First-principles data

Within RPBE-D3(0) on r2SCAN+rVV10 geometries, a single Cl2 molecule on a pristine freestanding hexagonal SiO2 bilayer (remark: r2SCAN+rVV10 missed its lab check on the few such cases measured) is found to have a physisorption energy E_phys (negative if exothermic) of -0.226 eV and an energy of the local minimum inside the opening referenced to the gas-phase species of 1.34 eV.

The reaction GaCl(g) → GaCl* (adsorption of a growth species) on H-covered GaN(0001) surface with (2×2) periodicity and N adatoms (periodic surface cell, 1.05 nm²) was studied in RPBE//r2SCAN+rVV10 (remark: not checked against measurements; a bond of the slab itself opens), where its adsorption energy (negative values indicate binding) equals -0.82 eV.

Within HSE06-D3(BJ) on r2SCAN+rVV10 geometries, N2/porous graphene (one molecule, free-standing sheet, one C6 ring removed, 6 rim atoms with one H each) (remark: r2SCAN+rVV10 missed its lab check on the few such cases measured) is found to have a physisorption energy E_phys (negative if exothermic) of -0.147 eV.